Formula; Symmetry; Case; Functional; Remark; Result
near-interface Ga dangling bond with three As back-bonds at Al2O3/In0.5Ga0.5As(110); -; 1.2 Å into the In0.5Ga0.5As from interface 1, the upper (110) face of In0.5Ga0.5As against Al2O3, total charge 0, reaction: Ga• + H2 → Ga-H + H; LC-ωPBE + transition-state theory with a kT/h prefactor; "one path at one site in one model; the released atom ends up bonded, not free; not checked against measurements"; "log10 of the forward rate constant (s⁻¹) from the ZPE-corrected barrier at 125 °C -0.4; log10 of the forward rate constant (s⁻¹) from the ZPE-corrected barrier at 400 °C 5.3"
Si; Fd-3m; interstitial Mo at the 90° Shockley partial, Burgers vector 1/6⟨112⟩, line along ⟨110⟩, glide plane (111), core structure: glide set, with the single-period reconstruction, one defect per 15.4 Å of line; r2SCAN; "this method missed its lab check; the clean core has a lower form, which was corrected for"; "segregation energy to the dislocation for charge state 0, sign chosen so that positive means attraction 0.58 eV; segregation energy to the dislocation for charge state +1, sign chosen so that positive means attraction 0.51 eV"
SiO2/Al0.25Ga0.75N (polar faces); -; "N atom (bonded to 1 Al at 1.79 Å and 3 Ga at 1.88 to 2.24 Å; 2.2 Å from the defect's centre; 1.5 Å into the Al0.25Ga0.75N from the interface at the metal face (0001) of Al0.25Ga0.75N) at a Ga dangling bond (backed by three N) (charge -1; 0.2 Å into the Al0.25Ga0.75N from the interface at the metal face (0001) of Al0.25Ga0.75N) in a stack"; HSE06; one small model of the interface; net charge on N from ground-state IAO population analysis -0.96 e
W adsorbed on the Si-terminated (112) surface of tetragonal WSi2 with 4.8 preadsorbed I atoms per nm²; -; in-plane cell area 1.24 nm²; rev-vdW-DF2; this method missed its lab check on clean surfaces; "ΔEf (reference: W(s)) 0.34 eV; adsorption energy difference from the bare surface (positive if weaker) -1.11 eV"
4H-SiC; P6_3mc, no. 186; complex of a vanadium substitutional on silicon and a carbon vacancy, ground-state structure at each charge state q; HSEsol; not checked against measurements; "relaxation volume (charge state +1, electron reservoir at the VBM) -0.2 Å3; relaxation volume for q = +1, EF at the CBM 0.2 Å3; strain derivative of the defect formation energy, dE_f/dε, for biaxial tension in the (001) plane, q = +1, EF at the VBM -52 meV/%; slope of defect formation energy vs. tensile strain, uniaxial stress along [100], charge +1, Fermi level at the valence band edge -20 meV/%"
NH3-mediated aqueous hydrolysis of the Si-O linkage of the cluster Si(OH)3-OPO(OH)2 (phosphosilicate glass model); -; associative attack at 1 molar etchant, with 3 more water molecules included explicitly; LC-ωPBE-D3(BJ)/SMD//B3LYP-D4; "this method missed its lab check; in ωB97M-V/SMD it lies below a neighboring minimum, so is no barrier from that side"; ΔG‡(TS2) with respect to the separated reactants for Si–O bond scission at 25 °C -19.6 kJ/mol
α-quartz SiO2(10-10) carrying 7.6 nm⁻² of vicinal silanols; -; intact adsorbed AlCl3, adsorbate coverage of 0.76 per nm²; r²SCAN on r²SCAN+rVV10 geometries; -; vacuum-level shift upon adsorption (vs. the adsorbate-free surface) 0.59 eV
bare (100)-oriented TiN surface; -; ordered monolayer of the phosphonic acid C6H2F5O3P (R-PO(OH)2 → RPO3H* + ½ H2, R = pentafluorophenyl), 3.74 molecules/nm², 2 per cell; optB88-vdW on rev-vdW-DF2 geometries; not checked against measurements; SAM formation energy per molecule vs the unfunctionalized surface and gas-phase precursor (negative if exothermic) -3.86 eV
SiFN(CH3)2 adsorbed on tetragonal MoSi2(110) with mixed Mo/Si termination; -; -; r²SCAN+rVV10//rev-vdW-DF2; the same calculation in rev-vdW-DF2 missed its lab check; formation energy with respect to gaseous CH4, NH3, SiH4, HF and H2 -0.98 eV
AlN; -; C_N-Mg_Al pair, charge +1, spin 1/2, about C1 symmetry, nucleus: Al with 4 N at 1.87 to 1.99 Å, 3.0 Å from the atom with the most spin; DD-PBE0 on HSE06 geometries; "this charge is never the stable one; the isotropic part lacks core polarization"; "isotropic ²⁷Al HFCC 25.0 MHz; ²⁷Al anisotropic hyperfine constant b (A∥ = a + 2b) 2.65 MHz"
CoSi2; Fm-3m, no. 225; neutral V_Co, referenced to elemental Co; r²SCAN+rVV10 on rescaled r²SCAN geometries; not checked against measurements; formation energy 2.10 eV
added Ni atom in a-MgSiO3; -; charge state 0, averaged over cells; r²SCAN+rVV10 on r²SCAN geometries; "not checked against measurements; a learned potential made the glass"; Em for migration 10 Å away from the lowest-energy site 1.62 eV
initially bare Ge(100), with buckled dimers (p(2×2)), after adsorbing 6.3 N per nm²; -; reaction 1/2 N2(g) → N(surface), 1.28 nm² cell; r²SCAN+rVV10; "this method missed its lab check on metals; a rebuilt layer, which a real surface needn't reach"; average ΔE of reaction over the coverage range from 3.1 per nm² to the present coverage 0.10 eV
reaction Si3H8* + F* → SiH3SiH2SiH2* + HF* on Si/Ti-terminated C54-TiSi2(131) (axes a < b < c); -; -; harmonic transition-state theory on optB88-vdW//rev-vdW-DF2; "the same calculation in rev-vdW-DF2 missed its lab check on barriers; a bond is so stretched that an adsorbate may be little more than its pieces; only an estimate, as no saddle converged; further bonds break past the saddle"; log₁₀(k_−1/s⁻¹), reverse step, per site with θ = 1 for each reacting adsorbate, T = 300 °C 3.1
amorphous indium-zinc oxide (1:2 In:Zn); -; "Zn atom (with a share of the trapped electrons; neighbours O at 1.98, 2.03 and 2.04 Å; nearest metal Zn at 2.35 Å; 2.24 Å from the defect) at interstitial H (charge -1; as a hydroxyl; nearest metals Zn at 2.2 Å, In at 2.5 Å, Zn at 2.5 Å, Zn at 2.6 Å and Zn at 2.7 Å)"; LAK on r²SCAN geometries; "such values missed their lab check; a learned potential made the glass; it may ionize in a larger cell; metals trap two of the electrons, and in HSE06 such forms are almost never as stable as charge +1; includes a lasting rearrangement of the glass"; "⁶⁷Zn quadrupolar coupling constant C_Q -13.0 MHz; electric-field-gradient (EFG) asymmetry η 0.82"
V_O + 2H near the SiO2/4H-SiC(11-20) interface; -; 0.6 angstroms inside the SiO2 (amorphous) from interface 1; HSE06; "one site in one model; the passivant doesn't stay bonded at the defect; the defect moves or rebonds away from this site; this method missed its lab check"; +1/0 trap level above the valence band edge of 4H-SiC 1.20 eV